With DFT-PBEsol, we obtain for hexagonal hafnium magnesium boride HfMgB$_{4}$ (space group P6/mmm) (2 + 2 superlattice) a density of states within about 0.4 eV of the Fermi energy of 0.142 states/eV per atom.

Calculations on monoclinic Ti$_{4}$As$_{4}$Te$_{3}$Se (space group C2) with DFT-PBEsol (remark: doubtful: it relaxed to a cell whose proportions differ from the given one's by over 8%) yield a density of states within about 0.4 eV of the Fermi energy of 0.220 states/eV per atom, a modulus of rigidity (Hill average) of 75.96 GPa, an aggregate Young's modulus Y (VRH) of 182.0 GPa, a maximum zone-centre phonon frequency ω$_{max}$ of the modelled cell of 312.1 cm⁻¹, an excess enthalpy over a mechanical mixture of Immm TiAsTe and Immm TiAsSe of 11.64 meV atom⁻¹ and a Hill-averaged Poisson ratio of 0.198.

Calculations on orthorhombic intermetallic Ti$_{5}$Ga (space group Cmmm) with DFT-PBEsol yield a density of states within about 0.4 eV of the Fermi energy of 1.256 states/eV per atom and a maximum zone-centre phonon frequency ω$_{max}$ of the modelled cell of 258.2 cm⁻¹.

With DFT-r2SCAN, we obtain for monoclinic Cu$_{2}$GeTe$_{3}$ (copper germanium telluride) (space group Cm) a density of states within about 0.4 eV of the Fermi energy of 0.199 states/eV per atom.